First-principles data

Task: estimate the DFT-HSE06 result for a F–F defect pair (F_O–Fᵢ) in bixbyite indium oxide (charge +1, spin 1/2, about C1 symmetry, nucleus: In with 5 O at 2.10 to 2.23 Å and 1 F at 2.16 Å, 2.23 Å from the atom with the most spin).
Answer: e²Qq/h of ¹¹⁵In 244 MHz, quadrupolar asymmetry parameter ηQ 0.58, atomic spin population (Voronoi partitioning) 0.001 electrons, site-projected net spin of s character (PAW sphere) -0.006 electrons, atomic p spin population ρp (PAW sphere) -0.002 electrons and integrated d spin density inside the atomic PAW sphere 0.008 electrons

Q: What does DFT-HSE06 give for Tc on Ga's site in InGaZnO4 (P2/m) (Ga and Zn ordered in rows, charge +3, spin 1/2, about Cs symmetry, nucleus: In with 6 O at 2.11 to 2.37 Å, 3.7 Å from the atom with the most spin, mean of 2 alike) (remark: the sign means little, as η is near 1)?
A: The e²Qq/h of ¹¹⁵In is 188 MHz and the quadrupolar asymmetry parameter ηQ is 0.90.